First-principles data

* ScTiTaO6 (P42nm): r2SCAN meta-GGA (remark: has imaginary modes) electronic permittivity 5.51, refractive index 2.35, birefringence 0.131, reflectance below the gap 0.162, electronic polarisability 14.6 Å³ per formula unit, highest polar longitudinal frequency 813 cm-1
* lithium hexafluoromanganate(IV) (#164): HSE06 hybrid DFT electronic permittivity 2.45, refractive index 1.56, birefringence 0.023, reflectance below the gap 0.048, electronic polarisability 7.03 Å³ per formula unit
* Na₂Mg₂RuH₈ (#55): HSE06 hybrid DFT electronic permittivity 3.52, refractive index 1.88, birefringence 0.156, reflectance below the gap 0.093, electronic polarisability 14.8 Å³ per formula unit
* CdI2-type cobalt dibromide: HSE06 hybrid DFT electronic permittivity 4.05, refractive index 2.01, birefringence 0.208, reflectance below the gap 0.113, electronic polarisability 8.91 Å³ per formula unit
* YAl3C3 (P63/mmc): HSE06 hybrid DFT electronic permittivity 9.33, refractive index 3.05, birefringence 0.167, reflectance below the gap 0.257, electronic polarisability 15.4 Å³ per formula unit
* O3-sodium chromium oxide (#166): r2SCAN+U and HSE06 electronic permittivity 3.80, ionic permittivity 4.55, refractive index 1.95, birefringence 0.334, reflectance below the gap 0.104, electronic polarisability 4.68 Å³ per formula unit
* Cu₂MnSiS₄ (#121): HSE06 hybrid DFT electronic permittivity 5.98, refractive index 2.44, birefringence 0.026, reflectance below the gap 0.176, electronic polarisability 21.9 Å³ per formula unit
* SrYO(BO₃) (#62): r2SCAN meta-GGA electronic permittivity 3.13, ionic permittivity 7.52, refractive index 1.77, birefringence 0.043, reflectance below the gap 0.077, electronic polarisability 9.50 Å³ per formula unit